Computed values

Pb2ZnO3 (C2/m) by WC → computed smallest direct gap 1.940 eV
GeSe, 2D sheet by PBEsol → computed smallest direct gap 1.099 eV
beta-Si3N4, started as P63 by PBE0 → computed smallest direct gap 6.769 eV; vs experimental value: Si3N4 (γ, spinel, Fd-3m): band gap = 5.05 eV (direct)
Ca2BiBr (P-6m2) by r2SCAN → computed smallest direct gap 0.431 eV
Mg2ZrSiO6 (R3, no. 146), on the lattice of Mg2GeSiO6 by PBE → computed smallest direct gap 5.104 eV
indium aluminum nitride In2AlN3 (Imm2, no. 44) by PBEsol → computed smallest direct gap 0.539 eV
aluminum oxide Al2O3 (R3m, no. 160), at 7.5 GPa by PBE+D3(BJ) → computed smallest direct gap 4.470 eV; vs experimental value: Al2O3 (sapphire, R-3c) at ambient pressure: band gap = 8.86 eV (perpendicular orientation)
aluminum indium gallium oxide AlInGa2O6 (P-3m1, no. 164), +1.5% biaxial strain in the (10-10) plane by HSE06@PBE → computed smallest direct gap 3.435 eV
Mg2ZnO3 (P-3m1), +2% uniaxial strain along [0001], other dimensions held by r2SCAN → computed smallest direct gap 3.541 eV
rock-salt MgO, at 6 GPa by PBE → computed smallest direct gap 5.180 eV; vs experimental value: MgO (rocksalt, Fm-3m) at ambient pressure: band gap = 7.77 eV (300 K)
MgHfSi2O7 (C2, no. 5), +3% uniaxial strain along [010] by PBE → computed smallest direct gap 4.667 eV
GeSb2Te4 (R3m, no. 160) by LDA → computed smallest direct gap 0.186 eV